DFT results

Task: estimate the DD-PBE0 on HSE06 geometries result for As at a substitutional site complexed with Zn at a substitutional site (As_Si–Zn_Si) in diamond cubic silicon (#227) (charge 0, spin 1/2, about Cs symmetry, nucleus: Si with 4 Si at 2.36 to 2.37 Å, 2.36 Å from the atom with the most spin, mean of 2 alike).
Answer: spin density integrated over the atom's Voronoi cell 0.037 electrons

Task: estimate the HSE06 result for an interstitial Co atom (Co_i) in 4H-silicon carbide (4H polytype, charge +1, spin 1, about C3v symmetry, nucleus: Si with 4 C at 1.88 to 1.90 Å, 3.78 Å from the atom with the most spin, mean of 3 alike).
Answer: spin density integrated over the atom's Voronoi cell 0.009 electrons, PAW-sphere s spin population of the atom 0.002 electrons, atomic p spin population ρp (PAW sphere) 0.003 electrons and atomic d spin population ρd (PAW sphere) 0.001 electrons

Task: estimate the PBEsol on HSE06 geometries result for P on Ge's site next to a vacancy of Si in zinc-blende SiGe (F-43m) (an ordered alloy, charge -2, spin 1/2, about Cs symmetry, nucleus: Si with 4 Ge at 2.40 to 2.41 Å, 6.22 Å from the atom with the most spin, mean of 2 alike).
Answer: spin density integrated over the atom's Voronoi cell 0.009 electrons

Q: What does HSE06 give for interstitial Ta in monoclinic HfO2 (P21/c) (charge -2, spin 1/2, about C1 symmetry, nucleus: Hf with 7 O at 2.03 to 2.28 Å, 4.32 Å from the atom with the most spin) (remark: this charge is never the stable one)?
A: The spin density integrated over the atom's Voronoi cell is 0.002 electrons.

Task: estimate the PBEsol on HSE06 geometries result for C on Si's site next to interstitial H in beta-Si3N4 (P63/m) (charge 0, spin 1/2, about Cs symmetry, nucleus: Si with 4 N at 1.73 Å, 4.87 Å from the atom with the most spin, mean of 2 alike) (remark: this charge is never the stable one).
Answer: spin density integrated over the atom's Voronoi cell 0.001 electrons

Task: estimate the HSE06 result for Ge on the Si site complexed with an O vacancy defect (Ge_Si–Vac_O) in alpha-quartz silicon dioxide (#154) (charge -1, spin 1/2, about C1 symmetry, nucleus: Si with 4 O at 1.57 to 1.63 Å, 3.27 Å from the atom with the most spin) (remark: a lower, rearranged state exists).
Answer: spin density integrated over the atom's Voronoi cell 0.011 electrons, PAW-sphere s spin population of the atom 0.003 electrons, atomic p spin population ρp (PAW sphere) 0.005 electrons and atomic d spin population ρd (PAW sphere) 0.002 electrons

Task: estimate the DD-PBE0 on HSE06 geometries result for Cu on the Zn site complexed with a Zn vacancy defect (Cu_Zn–Vac_Zn) in wurtzite zinc(II) oxide (#186) (charge -1, spin 1, about Cs symmetry, nucleus: Cu with 4 O at 1.82 to 1.93 Å, part of the defect and with the most spin).
Answer: spin density integrated over the atom's Voronoi cell 0.970 electrons

Task: estimate the HSE06 result for a vacancy of Ga in zinc-blende GaP (F-43m) (charge -2, spin 1/2, about C3v symmetry, nucleus: Ga with 4 P at 2.36 to 2.39 Å, 2.36 Å from the atom with the most spin, mean of 3 alike).
Answer: spin density integrated over the atom's Voronoi cell 0.011 electrons, PAW-sphere s spin population of the atom -0.003 electrons, atomic p spin population ρp (PAW sphere) -0.002 electrons and atomic d spin population ρd (PAW sphere) 0.010 electrons